Simulation summary

Task: estimate the ωB97M-V//r²SCAN+rVV10 result for the reaction AlCl3* + NH3(g) → AlCl3(NH3)* at a top Al atom (originally bonded to 3 O) on clean (0001) facet of α-Al<sub>2</sub>O<sub>3</sub> (cell area 1.37 nm²) (remark: not checked against measurements; a state may be metastable).
Answer: energy of reaction for ligand uptake 1.09 eV

Task: estimate the r²SCAN+rVV10 result for the reaction Ni* + Cl* + H(Me2amd)(g) → Ni(Me2amd)* + HCl(g) (Me2amd = N,N'-dimethylacetamidinate) at a top Ni atom (originally bonded to 5 Cl) on (10-14)-oriented NiCl<sub>2</sub> surface (cell area 1.44 nm²) (remark: not checked against measurements).
Answer: energy of reaction for ligand uptake 0.05 eV

Task: estimate the RPBE//r²SCAN+rVV10 result for the reaction Hf(acnac)2* + Hacnac(g) → Hf(acnac)3* + H* (on O) (acnac = 4-iminopent-2-en-2-olate) at a top Hf atom (originally bonded to 5 O) on bare amorphous HfO2 (1.19 nm² cell) (remark: not checked against measurements; a state may be metastable; crowded by its periodic images; one patch of a glass that a learned potential made).
Answer: energy of reaction for ligand uptake -0.18 eV

Q: What does rev-vdW-DF2//r²SCAN+rVV10 give for the reaction Ga(acnac)* + Hacnac(g) → Ga(acnac)2* + H* (on O) (acnac = 4-iminopent-2-en-2-olate) at a top Ga atom (originally bonded to 3 O) on bare (010) surface of β-Ga<sub>2</sub>O<sub>3</sub> (cell area 1.37 nm²) (remark: not checked against measurements; the surface is metastable, as it has a lower form)?
A: The energy of reaction for ligand uptake is -2.43 eV.

Task: estimate the RPBE//r²SCAN+rVV10 result for the reaction Y(hfac)* + F* + Hhfac(g) → Y(hfac)2* + HF(g) at a top Y atom (originally bonded to 3 O and 3 F) on F-terminated bixbyite Y<sub>2</sub>O<sub>3</sub>(111) (3.1 F nm⁻²) (cell area 1.94 nm²) (remark: not checked against measurements; a state may be metastable).
Answer: energy of reaction for ligand uptake 1.02 eV

Q: What does RPBE//r²SCAN+rVV10 give for the reaction Al(CH3)* + F* + Al(CH3)3(g) → Al(CH3)2* + AlF(CH3)2(g) at a top Al atom (originally bonded to 4 F and 2 O) on amorphous-state AlOF (rebuilt surface geometry, in-plane cell area 1.39 nm²) (remark: not checked against measurements; a state may be metastable; one site of one small amorphous model)?
A: The energy of reaction for ligand uptake is 0.97 eV.

Task: estimate the HSE06-D3(BJ)//r²SCAN+rVV10 result for the reaction Hf(OCH3)* + F* + Si(CH3)3(OCH3)(g) → Hf(OCH3)2* + SiF(CH3)3(g) at a top Hf atom (originally bonded to 6 F) on amorphous-state HfF<sub>4</sub> (cell area 1.39 nm²) (remark: not checked against measurements; one site of one small amorphous model).
Answer: energy of reaction for ligand uptake -0.43 eV

Task: estimate the r²SCAN+rVV10 result for the reaction Al* + F* + H(Me2amd)(g) → Al(Me2amd)* + HF(g) (Me2amd = N,N'-dimethylacetamidinate) at the added Al atom (originally bonded to 5 F) on (01-12) face of α-AlF<sub>3</sub> after addition of one AlF<sub>3</sub> formula unit (cell area 1.92 nm²) (remark: not checked against measurements; a state may be metastable).
Answer: energy of reaction for ligand uptake 0.02 eV

Task: estimate the RPBE//r²SCAN+rVV10 result for the reaction Hf(acac)* + F* + Hacac(g) → Hf(acac)2* + HF(g) at a top Hf atom (originally bonded to 6 F) on (100)-oriented HfF<sub>4</sub> surface (cell area 1.52 nm²) (remark: not checked against measurements; a state may be metastable).
Answer: energy of reaction for ligand uptake 1.10 eV

Task: estimate the HSE06-D3(BJ)//r²SCAN+rVV10 result for the reaction Sn(hfac)3* + F* + Hhfac(g) → Sn(hfac)4* + HF(g) at a top Sn atom (originally bonded to 5 O and 1 F) on rutile SnO<sub>2</sub>(110) fluorinated to a coverage of 9.3 F atoms/nm² (cell area 1.29 nm²) (remark: not checked against measurements; a state may be metastable; crowded by its periodic images; sensitive to the slab's thickness; the last uptake includes an O atom's return to its site).
Answer: energy of reaction for ligand uptake 1.88 eV

Task: estimate the r²SCAN+rVV10 result for the reaction Hf(CH3COO)2* + CH3COOH(g) → Hf(CH3COO)3* + H* (on O) at a top Hf atom (originally bonded to 6 O) on HfO<sub>2</sub>(-111) (monoclinic phase, bare surface) (cell area 1.31 nm²) (remark: not checked against measurements; a state may be metastable).
Answer: energy of reaction for ligand uptake -2.03 eV

Task: estimate the rev-vdW-DF2//r²SCAN+rVV10 result for the reaction Sc(Me2amd)2* + F* + H(Me2amd)(g) → Sc(Me2amd)3* + HF(g) (Me2amd = N,N'-dimethylacetamidinate) at a top Sc atom (originally bonded to 5 F) on 5-coordinated surface site of ScF<sub>3</sub> (100) (cell area 1.62 nm²) (remark: not checked against measurements; a state may be metastable; crowded by its periodic images; includes a rearrangement of the surface).
Answer: energy of reaction for ligand uptake 0.94 eV

Q: What does r²SCAN+rVV10 give for the reaction Cu* + pyridine(g) → Cu(py)* (py = pyridine) at a top Cu atom (originally bonded to 4 Cl) on (001)-oriented CuCl<sub>2</sub> surface (cell area 1.67 nm²) (remark: not checked against measurements; a lower magnetic state may exist; a state may be metastable)?
A: The energy of reaction for ligand uptake is -0.33 eV.

Q: What does RPBE//r²SCAN+rVV10 give for the reaction CoCl2* + TMEDA(g) → CoCl2(TMEDA)* (TMEDA = tetramethylethylenediamine) at the added Co atom (originally bonded to 3 Co) on Co(0001) with a single adatom (cell area 1.31 nm²) (remark: not checked against measurements; a ligand lies nearer to the terrace than to the adatom; a state may be metastable)?
A: The energy of reaction for ligand uptake is -0.37 eV.

Task: estimate the RPBE//r²SCAN+rVV10 result for the reaction Li* + F* + SiH4(g) → LiH* + SiH3F(g) at a top Li atom (originally bonded to 5 F) on LiF(100) (1.18 nm² cell) (remark: not checked against measurements).
Answer: energy of reaction for ligand uptake 1.40 eV

Task: estimate the ωB97M-V//r²SCAN+rVV10 result for the reaction Zr* + F* + C2H6(g) → Zr(C2H5)* + HF(g) at a top Zr atom (originally bonded to 6 F) on ZrF<sub>4</sub>(100) in the β phase (cell area 1.54 nm²) (remark: not checked against measurements).
Answer: energy of reaction for ligand uptake 2.10 eV